Calculated properties

compound  case  theory  remark  result
InAlP2 (P-4m2) with C on 6.25% of the Al sites (6.8×10²⁰ cm⁻³)  ordered alloy, periodic array of neutral dopants, at the undoped r2SCAN lattice, site symmetry m, no spin-orbit coupling  LAK on r2SCAN geometries  not checked against measurements  computed energy gap of the pure host crystal 2.325 eV
BP (F-43m) at a substitutional C doping level of 6.7×10²⁰ cm⁻³ (P-site dopant fraction x = 1.56%)  periodically repeated neutral dopants, lattice constants fixed at the undoped r2SCAN values, no SOC  TASK on r2SCAN geometries  not checked against measurements  computed energy gap of the pure host crystal 1.481 eV
P63mc ZnO containing 2.6×10²¹ cm⁻³ of P_Zn substitutional defects (6.25% of Zn sites)  neutral dopant superlattice, lattice fixed at the undoped r2SCAN value, Cs site, without SOC  LAK on r2SCAN geometries  not checked against measurements  computed energy gap of the pure host crystal 1.464 eV
Zn2SnO4 (P4122), with 6.25% of O replaced by F (3.1 × 10^21 cm^-3)  ordered neutral dopant array, site next to 3 zinc and 1 tin atoms, undoped r2SCAN cell, site symmetry 1, no spin-orbit coupling  HSE06 on r2SCAN geometries  not checked against measurements  computed energy gap of the pure host crystal 3.228 eV
O-doped BP (F-43m, 3.12% of P sites substituted, 1.3×10²¹ cm⁻³)  neutral dopant in a 3m configuration, repeated periodically, cell clamped at the dopant-free r2SCAN lattice, SO coupling ignored  HSE06 on r2SCAN geometries  not checked against measurements  computed energy gap of the pure host crystal 1.963 eV
cubic SrTiO3 (Pm-3m) doped with Cl on 4.17% of the O sites (2.1×10²¹ cm⁻³)  periodically repeated neutral dopants, lattice constants fixed at the undoped r2SCAN values, no SOC  HSE06 on r2SCAN geometries  not checked against measurements  computed energy gap of the pure host crystal 3.307 eV
2H-MoSe2 (P63/mmc) with W on 4.17% of the Mo sites (6.7×10²⁰ cm⁻³)  bulk layered crystal, periodic array of neutral dopants, at the undoped r2SCAN+rVV10 lattice, no spin-orbit coupling  TASK on r2SCAN+rVV10 geometries  not checked against measurements  computed energy gap of the pure host crystal 1.223 eV; computed energy gap between the highest occupied and lowest unoccupied bands of the doped cell on the k-point mesh 1.225 eV
Si (Fd-3m) with Mg on 0.781% of the Si sites (3.9×10²⁰ cm⁻³)  periodic array of neutral dopants, at the undoped r2SCAN lattice, no spin-orbit coupling  TASK on r2SCAN geometries  not checked against measurements  computed energy gap of the pure host crystal 1.024 eV
AlAs (F-43m) at a substitutional Zn doping level of 6.8×10²⁰ cm⁻³ (Al-site dopant fraction x = 3.12%)  periodically repeated neutral dopants, lattice constants fixed at the undoped r2SCAN values, no SOC  LAK on r2SCAN geometries  not checked against measurements  computed energy gap of the pure host crystal 2.167 eV
C2/m β-Ga2O3 with 8.33% Pb-for-Ga substitution (3.2×10²¹ dopants per cm³)  uncharged dopants in a regular array, each next to 6 oxygen atoms, r2SCAN lattice as before doping, mirror-only site symmetry, SOC ignored  HSE06 on r2SCAN geometries  not checked against measurements  computed energy gap of the pure host crystal 4.151 eV; computed energy gap between the highest occupied and lowest unoccupied bands of the doped cell on the k-point mesh 0.361 eV
GaAlAs2 (P-4m2) doped with selenium to 6.8×10²⁰ cm⁻³ (3.12% of the arsenic sites)  chemically ordered alloy, periodic neutral impurities, r2SCAN lattice of the undoped host, spin-orbit coupling neglected  TASK on r2SCAN geometries  not checked against measurements  computed energy gap of the pure host crystal 1.996 eV
R3m-phase InGaZnO4 doped on the Zn site at Sr/(Sr + Zn) = 11.1 at.% (1.4×10²¹ Sr atoms/cm³)  layered Ga/Zn ordering, periodically repeated neutral impurities, r2SCAN lattice of the pure host crystal, spin-orbit coupling not included  TASK on r2SCAN geometries  not checked against measurements  computed energy gap of the pure host crystal 2.672 eV; computed energy gap between the highest occupied and lowest unoccupied bands of the doped cell on the k-point mesh 2.830 eV
Sn-doped AlAs (F-43m, 6.25% of Al sites substituted, 1.4×10²¹ cm⁻³)  periodically repeated neutral dopants, lattice constants fixed at the undoped r2SCAN values, no SOC  HSE06 on r2SCAN geometries  not checked against measurements  computed energy gap of the pure host crystal 2.085 eV
BP (F-43m) with Si on 6.25% of the P sites (2.7×10²¹ cm⁻³)  periodic array of neutral dopants, at the undoped r2SCAN lattice, no spin-orbit coupling  DFT-r2SCAN  not checked against measurements  computed energy gap of the pure host crystal 1.411 eV
C2/m β-Ga2O3 with 8.33% Bi-for-Ga substitution (3.2×10²¹ dopants per cm³)  neutral dopant in a periodic supercell, site coordinated by 6 O, undoped r2SCAN lattice parameters, without SOC  HSE06 on r2SCAN geometries  not checked against measurements  computed energy gap of the pure host crystal 4.151 eV; computed energy gap between the highest occupied and lowest unoccupied bands of the doped cell on the k-point mesh 3.166 eV
BAs (F-43m) with Cd on 1.56% of the B sites (5.7×10²⁰ cm⁻³)  periodic array of neutral dopants, at the undoped r2SCAN lattice, no spin-orbit coupling  DFT-r2SCAN  not checked against measurements  computed energy gap of the pure host crystal 1.364 eV